First-principles data

Calculations on Pt2Ti3Al5 (space group P4/mmm) with DFT (PBEsol) yield a density of electronic states g(E) within roughly 0.2 eV on either side of the Fermi level of 0.464 states/eV per atom. With PET-OMat-S (machine-learned potential), we obtain for P2-sodium cobalt oxide (space group P63/mmc) a c44 of 54.77 GPa, a Hill-averaged Poisson ratio of 0.252, a longitudinal sound velocity v_l (polycrystalline) of 7.024 km s⁻¹, a polycrystalline transverse sound velocity of 4.043 km s⁻¹ and a Debye temperature from elastic constants of 627.8 K. With WC, we obtain for Zr2Ag2Tl3Sn (space group Fmmm) a density of electronic states g(E) within roughly 0.2 eV on either side of the Fermi level of 0.431 states/eV per atom. With DFT (PBEsol), we obtain for CsCl-type ruthenium monosilicide a B_0 of 276 GPa. With M08-SO, we obtain for ordered Na2Li2Hf0.5Ti0.5O4 (space group P-1) a calculated band gap of 6.79 eV. With PBEsol+DMFT, we obtain for Mn3Si (trimanganese silicide) (space group Pm-3n) (under an applied pressure of 6 GPa) a highest long-lived on-site d-electron moment in the paramagnetic (PM) phase of 0.673 μ_B, a highest instantaneous on-site magnetic moment of the d electrons of 2.038 μ_B and a quasiparticle mass renormalization of 1.761. Calculations on Co4Cu3 (space group I4/mmm) (-1% uniaxial deformation along [100]) with DFT (PBEsol) yield a density of electronic states g(E) within roughly 0.2 eV on either side of the Fermi level of 0.944 states/eV per atom, a spin polarization near E_F of -64.03 %, a maximum local spin moment of 1.544 μ_B, a total energy per atom referenced to zero strain of 0.745 meV/atom and an axial stress under uniaxial loading (tensile positive) of -1.904 GPa. Calculations on Mn2Zr2CSi2 (space group I4/mmm) with DFT (PBEsol) yield an E_f of -0.74 eV/atom. With optB86b-vdW, we obtain for PdFeOTe (space group Pmmn) (all spins aligned parallel) a mean atomic volume of 15.9 Å3/atom. Calculations on BaEuCu2Se2F2 (space group P4mm) (-1% (001) biaxial strain) with PET-OMat-S (machine-learned potential) yield a total energy per atom referenced to zero strain of 0.918 meV/atom and an average of the two in-plane principal stresses (tension taken as positive) of -0.764 GPa. With r2SCAN meta-GGA, we obtain for WCo3 (space group Pm-3n) an E_f of 0.19 eV/atom. Calculations on Ta3Ag2 (space group I4/mmm) with r2SCAN meta-GGA yield a D_calc of 14.33 g/cc, a ⟨d_NN⟩ of 2.813 Å, a length of lattice vector a of 3.360 Å, a unit-cell parameter c of 15.57 Å and a mean distance between the silver site and the 14 closest atoms of 3.031 Å. With DFT (PBEsol), we obtain for ordered Ti0.25Zr0.75Co (space group Pmmm) a density of electronic states g(E) within roughly 0.2 eV on either side of the Fermi level of 1.116 states/eV per atom. Calculations on Ni2Ge (dinickel germanide) (space group P-62m) with WC (remark: doubtful: it includes the strain energy of another functional's geometry) yield an E_f of -0.33 eV/atom. Experimentally, Ni2Ge (Pnma) has a formation enthalpy of -111 kJ/mol. Calculations on Sc6TeO4 (space group C2/m) with HISS yield a mean atomic volume of 14.6 Å3/atom. Calculations on Cs2N3I (space group P4/mbm) with DFT (PBEsol) yield a mean atomic volume of 29.2 Å3/atom. Calculations on GeSi10C5 (space group P3m1) with rev-vdW-DF2 (remark: doubtful: it includes the strain energy of another functional's geometry) yield an E_f of 0.60 eV/atom. With r2SCAN meta-GGA, we obtain for Sc4AsSe4 (space group C2/m) a Debye temperature from elastic constants of 364.4 K. Calculations on Pt3Fe2Ni2 (space group Imm2) (under an applied pressure of 15 GPa) with HSE06 hybrid DFT yield a calculated band gap of 0.00 eV. With PET-OMAD-S (machine-learned potential), we obtain for Ag2Au6GeSb (space group C2) an E_f of 0.02 eV/atom. Calculations on C40 WAl2 with r2SCAN meta-GGA yield a mean atomic volume of 15.2 Å3/atom. With DFT (PBEsol), we obtain for PtAu (space group Cmmm) a density of electronic states g(E) within roughly 0.4 eV on either side of the Fermi level of 0.635 states/eV per atom. Calculations on PdCu8 (space group I4/mmm) (+2.4% uniaxial deformation along [001]) with MVS (remark: doubtful: the k-mesh, or the interpolation on it, may be too coarse) yield a density of electronic states g(E) within roughly 0.2 eV on either side of the Fermi level of 0.268 states/eV per atom. With HISS, we obtain for HfZr3Co4Pt4In4 (space group P-43m) (spins up-up-down-down) a density of electronic states g(E) within roughly 0.4 eV on either side of the Fermi level of 0.153 states/eV per atom and a maximum local spin moment of 1.906 μ_B. With BEEF-vdW, we obtain for Hf7SiC2N2 (space group Pmm2) a mean atomic volume of 15.7 Å3/atom. Calculations on TiMo2Cu (space group P4mm) with RPA@r²SCAN yield an E_f of 0.03 eV/atom. Calculations on WSi2 (tungsten disilicide) (space group Pnma) (+1.6% (001) biaxial strain, out-of-plane dimension fixed) with rev-vdW-DF2 yield a calculated band gap of 0.00 eV. As measured, WSi2 (hexagonal, P6222) has a band gap of 0.4 eV (film, thermal gap from intrinsic region above 800 K, metastable phase, sheet resistivity vs temperature). Calculations on CdIrF6 (space group R-3) (same cell size and shape as HgIrF6) with r2SCAN meta-GGA yield a c44 of 25.69 GPa, a maximum local spin moment of 0.604 μ_B, a Hill-averaged Poisson ratio of 0.273, a longitudinal sound velocity v_l (polycrystalline) of 2.601 km s⁻¹, a polycrystalline transverse sound velocity of 1.454 km s⁻¹ and a Debye temperature from elastic constants of 198.6 K. Calculations on Mn2Ga2Si (space group P-3m1) with DFT (PBEsol) yield a magnetization M of 0.71 μB/atom. With HSE06 hybrid DFT, we obtain for V5Mo2 (space group I4/mmm) a mean atomic volume of 13.7 Å3/atom. Calculations on Ga2Sb2Se3Te3 (space group P2/m) with HSE06+D3(BJ) yield a mean atomic volume of 25.4 Å3/atom. Calculations on Nb6MnMg (space group Pm-3) (-2.4% strain along [111], no Poisson relaxation) with r2SCAN meta-GGA yield a ⟨d_NN⟩ of 2.554 Å, a minimum first-shell distance around Mn of 2.805 Å and a maximum first-shell bond length around manganese of 2.872 Å.